Simulation summary

N12 run on Heusler TiCu2Al, niobium-on-titanium substitution (Nb_Ti), 1 in every 8 substituted finished: substitution energy = 0.8 eV
r²SCAN+SOC run on Sc4CSb2 (space group I4/mmm), bismuth-on-antimony substitution (Bi_Sb), 1 in every 10 substituted (remark: doubtful: it includes the strain energy of another functional's geometry) finished: substitution energy = 0.7 eV
DFT-r2SCAN run on In2BiO5 (space group C2/c), nitrogen-on-oxygen substitution (N_O) (next to 2 Bi and 2 In), 1 in every 20 substituted finished: substitution energy = 3.3 eV
PET-OMat-S (machine-learned potential) run on Cd6STe5 (space group C222), antimony-on-tellurium substitution (Sb_Te) (site 1 of 3), 1 in every 20 substituted finished: substitution energy = 1.3 eV
DFT-r2SCAN run on Ba4GeP (space group Fddd), Ga substituting for Ge, 1 in 4 finished: substitution energy = 1.0 eV
vdW-DF2 run on Hf2Zr2NbN5 (space group C2), sodium-on-zirconium substitution (Na_Zr) (site 1 of 2), 1 in every 6 substituted (remark: doubtful: it includes the strain energy of another functional's geometry) finished: substitution energy = 0.5 eV
SevenNet-0 (machine-learned potential) run on InAl2BP4 (space group Pm), silicon-on-phosphorus substitution (Si_P) (site 4 of 4), 1 in every 16 substituted finished: substitution energy = 0.8 eV
DFT (LDA) run on ZrVI6 (space group P-31m), Br substituting for I, 1 in 18 (remark: not the ground state; doubtful: it includes the strain energy of another functional's geometry) finished: substitution energy = -0.4 eV
r²SCAN+SOC run on La4SnSb2 (space group I-42d), indium-on-tin substitution (In_Sn), 1 in every 4 substituted (remark: doubtful: it includes the strain energy of another functional's geometry) finished: substitution energy = 0.9 eV
DFT-PBEsol run on HfZr3Pd2 (space group P4mm), platinum-on-palladium substitution (Pt_Pd) (next to 8 Zr), 1 in every 8 substituted finished: substitution energy = -0.7 eV
DFT-HSE06 run on YZr2Zn9 (space group C2/m), tantalum-on-zirconium substitution (Ta_Zr), 1 in every 6 substituted finished: substitution energy = 0.9 eV
DFT-HSE06 run on BaCa2Mg2Sn2 (space group R-3m), zinc-on-magnesium substitution (Zn_Mg), 1 in every 8 substituted finished: substitution energy = 0.0 eV
WC run on β-WSnO4, indium-on-tin substitution (In_Sn), 1 in every 4 substituted (remark: doubtful: it includes the strain energy of another functional's geometry) finished: substitution energy = 1.0 eV
DFT-HSE06 run on Pt3Se4 (space group I41/amd), Sb substituting for Pt (6-fold site), 1 in 12 finished: substitution energy = 1.6 eV
SCAN+rVV10 run on Nb2MoNi (space group P4/mmm), tantalum-on-niobium substitution (Ta_Nb), 1 in every 16 substituted (remark: doubtful: it includes the strain energy of another functional's geometry) finished: substitution energy = -0.4 eV
MACE-MPA-0 (machine-learned potential) run on stannite CZGeSe, iridium-on-germanium substitution (Ir_Ge), 1 in every 4 substituted finished: substitution energy = 1.7 eV